Simulation summary

Task: estimate the optB88-vdW//rev-vdW-DF2 result for MoOCl$_4$ adsorbed on Mo(321) with an B precoverage of 16.2 nm⁻² (1.11 nm² cell) (remark: the same calculation in rev-vdW-DF2 missed its lab check on clean surfaces; it may split as it lands; the search may have missed a lower arrangement of the layer).
Answer: binding energy to the surface (negative if bound) -3.85 eV and adsorption energy penalty vs. the clean surface (positive = weaker binding) 2.94 eV

Task: estimate the optB88-vdW//rev-vdW-DF2 result for AlH3(N(CH3)3) adsorbed on Al/Ni-terminated NiAl(110) precovered with 3.0 (EtCp) per nm² (1.64 nm² cell) (remark: the same calculation in rev-vdW-DF2 missed its lab check on clean surfaces).
Answer: binding energy to the surface (negative if bound) -1.16 eV

Task: estimate the rev-vdW-DF2//r2SCAN+rVV10 result for MgCp2 adsorbed on bare wurtzite ZnO(10-10) (coverage 0.75 per nm², intact) (remark: not checked against measurements; partly dissociated, with a bond stretched by over 18%).
Answer: ΔE$_{ads}$ (negative means binding) -2.87 eV

Task: estimate the rev-vdW-DF2//r2SCAN+rVV10 result for CoCp(CO)2 adsorbed on bare hexagonal La2O3(0001) (coverage 0.83 per nm², intact) (remark: not checked against measurements).
Answer: ΔE$_{ads}$ (negative means binding) -0.83 eV

Q: What does r2SCAN+rVV10 give for ZnEt2 adsorbed on fluorinated α-Al2O3(0001), with 5.1 terminal F and 5.1 bridging F per nm² (coverage 0.73 per nm², intact) (remark: not checked against measurements; at best metastable, as a reacted form is lower in r2SCAN+rVV10; a bond of the surface opens)?
A: The ΔE$_{ads}$ (negative means binding) is -0.82 eV.

Task: estimate the RPBE-D3//r2SCAN+rVV10 result for MoF$_6$ adsorption on GaN(0001) covered by OH on 0.75 and H$_2$O on 0.25 of the top Ga atoms (coverage 0.95 per nm², intact) (remark: not checked against measurements; partly dissociated, with a bond stretched by over 18%; the slab has an unscreened polarization field; the surface is metastable, as it has a lower form; at best metastable, as a reacted form is lower in r2SCAN+rVV10; a bond of the surface opens).
Answer: ΔE$_{ads}$ (negative means binding) -0.50 eV

Q: What does r2SCAN+rVV10//rev-vdW-DF2 give for H$_2$ on the Al/Ir-terminated (110) surface of IrAl at an initial I coverage of 4.9 atoms nm⁻² (1.02 nm² cell) (remark: the same calculation in rev-vdW-DF2 missed its lab check on clean surfaces; it may split as it lands)?
A: The binding energy to the surface (negative if bound) is -0.07 eV and the adsorption energy penalty vs. the clean surface (positive = weaker binding) is -0.03 eV.

Q: What does r2SCAN+rVV10//rev-vdW-DF2 give for CH$_3$(ad) on an Ir(111) slab preloaded with 3.1 acac ligands per nm² (1.61 nm² cell, acac: acetylacetonate) (remark: the same calculation in rev-vdW-DF2 missed its lab check on clean surfaces; the layer rearranges into a higher form than its reference, and a lower one may exist; the layer has a lower arrangement that the search missed; the search may have missed a lower arrangement of the layer)?
A: The binding energy to the surface (negative if bound) is -1.65 eV.

Q: What does r2SCAN+rVV10//rev-vdW-DF2 give for TiCpCl3 adsorbed on Al-terminated Al3Ti(110) precovered with 7.1 CH3 per nm² (1.4 nm² cell) (remark: the same calculation in rev-vdW-DF2 missed its lab check on clean surfaces; an adsorbed state may be short-lived; the layer has a lower arrangement that the search missed; the layer is metastable)?
A: The binding energy to the surface (negative if bound) is -0.50 eV.

Q: What does optB88-vdW//rev-vdW-DF2 give for Al(CH3)3 adsorbed on Ru(0001) precovered with 2.5 acac per nm² (1.59 nm² cell, acac: acetylacetonate) (remark: the same calculation in rev-vdW-DF2 missed its lab check on clean surfaces; an adsorbed state may be short-lived)?
A: The binding energy to the surface (negative if bound) is -1.46 eV.

Task: estimate the r2SCAN+rVV10//rev-vdW-DF2 result for Pt(CH2CHCH2)2 adsorbed on Si-terminated PtSi(011) (axes b < a < c) precovered with 3.8 N(CH3)2 per nm² (1.58 nm² cell) (remark: the same calculation in rev-vdW-DF2 missed its lab check on clean surfaces).
Answer: binding energy to the surface (negative if bound) -2.39 eV

Q: What does r2SCAN+rVV10 give for O2 adsorbed on graphite(0001) (coverage 0.77 per nm², intact) (remark: not checked against measurements)?
A: The ΔE$_{ads}$ (negative means binding) is -0.13 eV.

Task: estimate the HSE06-D3//r2SCAN+rVV10 result for SiH2(NHtBu)2 adsorbed on α-cristobalite SiO2(101) with 4.9 F per nm² (coverage 0.61 per nm², intact) (remark: not checked against measurements).
Answer: ΔE$_{ads}$ (negative means binding) -0.68 eV

Q: What does r2SCAN+rVV10//rev-vdW-DF2 give for Si2H6 adsorbed on Si-terminated C54-TiSi2(111) precovered with 3.9 (Cp) per nm² (1.82 nm² cell) (remark: the same calculation in rev-vdW-DF2 missed its lab check on clean surfaces; the layer has a lower arrangement that the search missed)?
A: The binding energy to the surface (negative if bound) is -0.36 eV.

Q: What does optB88-vdW//rev-vdW-DF2 give for AlH$_2$(CH$_3$)* on Al/Cu-terminated θ-CuAl$_2$(101) (remark: the same calculation in rev-vdW-DF2 missed its lab check)?
A: The binding energy to the surface (negative if bound) is -1.59 eV and the E$_f$ [reference phases: Al(s), CH$_4$(g), H$_2$(g)] is -0.18 eV.

Task: estimate the RPBE-D3//r2SCAN+rVV10 result for Me3Ga on the clean (100) face of NiO (coverage 0.73 per nm², intact) (remark: not checked against measurements; no Hubbard U).
Answer: ΔE$_{ads}$ (negative means binding) -1.28 eV